Simulation summary

At the r2SCAN level, Sn3Sc2Li3 (P63/mcm) shows a total magnetic moment per atom of 0.0 μB per atom.

According to r²SCAN+rVV10, VO5As (P4/nmm) has a total magnetic moment per atom of 0.0 μB per atom.

At the r2SCAN level, NbAlO4 (P3121) (spin polarisation off) shows a formation enthalpy of -3.0 eV atom⁻¹.

According to r2SCAN, SrBi6O20P4(1-22) (P-1) has a surface energy σ of 0.7 J/m2.

At the r2SCAN level, PdSr4O5 (I4/m) shows a bulk modulus K of 102 GPa.

At the r²SCAN+rVV10 level, BiCsO2(110) (C2/c) shows a surface energy σ of 0.3 J/m2.

At the r2SCAN level, the (01-18) surface of CuBe3 (R3m) shows a surface energy σ of 2.4 J/m2.

According to r2SCAN, the (01-12) surface of Co4Ge3As (R3) has a hydrogen adsorption energy calculated with the r²SCAN functional of -0.26 eV, a sulfur adsorption energy calculated with the r²SCAN functional of -0.96 eV and a r2SCAN adsorption energy of H relative to that of S of 0.70 eV.